DFT results

Al3Ru2 (I4/mmm), V_Ru–Br complex, 4 Ru and 5 Al around Br, with one Al hop giving V_Al + Al_Ru
functional: PBEsol on rescaled r2SCAN geometries
remark: not checked against measurements; the small cell strains the interstitial, raising its energy
Eb of interstitial Br to the vacancy (no ZPE, Eb > 0 for attraction): 4.51 eV
Br–vacancy binding energy (relative to interstitial Br, positive for attraction, with r2SCAN ZPE correction): 4.52 eV

nickel monosilicide (Pnma), V_Si–Br complex, Br coordinated by 6 Ni and 2 Si
functional: PBEsol on rescaled r2SCAN geometries
remark: not checked against measurements; the small cell strains the interstitial, raising its energy
Eb of interstitial Br to the vacancy (no ZPE, Eb > 0 for attraction): 4.18 eV
Br–vacancy binding energy (relative to interstitial Br, positive for attraction, with r2SCAN ZPE correction): 4.18 eV

trinickel aluminide (Pm-3m), V_Ni–Br complex, Br coordinated by 8 Ni and 4 Al
functional: PBEsol on rescaled r2SCAN geometries
remark: not checked against measurements; run without spin, though r2SCAN would give the crystal moments; the small cell strains the interstitial, raising its energy
Eb of interstitial Br to the vacancy (no ZPE, Eb > 0 for attraction): 4.53 eV
Br–vacancy binding energy (relative to interstitial Br, positive for attraction, with r2SCAN ZPE correction): 4.56 eV

dinickel silicide (Pnma), V_Si–Br complex, nearest neighbors of Br: 10 Ni
functional: PBEsol on rescaled r2SCAN geometries
remark: not checked against measurements; the whole cell distorts with the interstitial, so it may depend much on the cell's size; the small cell strains the interstitial, raising its energy
Eb of interstitial Br to the vacancy (no ZPE, Eb > 0 for attraction): 5.27 eV
Br–vacancy binding energy (relative to interstitial Br, positive for attraction, with r2SCAN ZPE correction): 5.28 eV

tantalum nitride (P-6m2), V_N–Br complex, Br coordinated by 6 Ta and 8 N
functional: PBEsol on rescaled r2SCAN geometries
remark: not checked against measurements; the small cell strains the interstitial, raising its energy
Eb of interstitial Br to the vacancy (no ZPE, Eb > 0 for attraction): 8.50 eV
Br–vacancy binding energy (relative to interstitial Br, positive for attraction, with r2SCAN ZPE correction): 8.50 eV

trinickel silicide (Pm-3m), V_Ni–Br complex, 11 Ni and 1 Si around Br, with one Si hop giving V_Si + Si_Ni
functional: r2SCAN+rVV10 on rescaled r2SCAN geometries
remark: not checked against measurements; the small cell strains the interstitial, raising its energy
Eb of interstitial Br to the vacancy (no ZPE, Eb > 0 for attraction): 4.74 eV
Br–vacancy binding energy (relative to interstitial Br, positive for attraction, with r2SCAN ZPE correction): 4.74 eV